DFT results

r2SCAN+rVV10 run on slab of Si(110) whose top-layer atoms are each capped with one H, etch step (*Si)(*SiH)SiF2 + HF(g) + NH3(g) → (*Si)SiF3 + *SiH2 + NH3(g) (HF breaking the Si-Si chain bond, with NH3 as the proton's relay; once the site has reacted with 1 HF), 1.25 nm² cell finished: zero-point correction to the activation barrier (from an intermediate) = -0.15 eV, zero-point vibrational energy (ZPVE) contribution to the transition state energy relative to isolated reactants = 0.08 eV, zero-point vibrational energy (ZPVE) correction to the coadsorption energy of the two unreacted molecules = 0.16 eV, ZPE(separated products) − ZPE(separated reactants) = 0.05 eV